hexagonal CeCo3B2 (space group P6/mmm), neutral vacant Ce site (Va(Ce)), 36-atom host supercell, chemical potentials taken from the elemental phases by DFT-HSE06 (remark: doubtful: it includes the strain energy of another functional's geometry) => E_f 3.5 eV
MgPb7Se4S4 (space group Cm) by PET-OMAD-S (machine-learned potential) => bulk modulus B 48 GPa